First-principles data

Compound & Symmetry & System & Functional & Result & lab value \\
\hline
CuBiS$_{2}$ & Fdd2 & - & HSE06 & lattice parameter along the a axis 7.654 Å; lattice parameter b 9.870 Å; unit-cell edge length c 9.439 Å; volumetric mass density 6.272 g/cm^3; average nearest-neighbor distance ⟨d$_{NN}$⟩ 2.383 Å; shortest interatomic distance 2.313 Å & CuBiS2 (emplectite, Pnma): density = 6.38 g/cm³ \\
FrK2F3 & P-3m1 & - & HSE06 & lattice parameter along the a axis 3.994 Å; unit-cell edge length c 9.843 Å & - \\
V$_{5}$O$_{12}$ & P1 & - & HSE06 & lattice parameter along the a axis 4.898 Å; lattice parameter b 5.281 Å; unit-cell edge length c 7.354 Å & - \\
ordered CdSe$_{0.25}$Te$_{0.75}$ & Pc & Bi on the Te site (site 2 of 3), 1 in 12 & r2SCAN & lattice parameter along the a axis 7.951 Å; lattice parameter b 9.106 Å; unit-cell edge length c 7.937 Å; average distance from the dopant site to its 4 nearest neighbors 2.857 Å; per-atom volume change ΔV/V$_{0}$ 0.406 % & - \\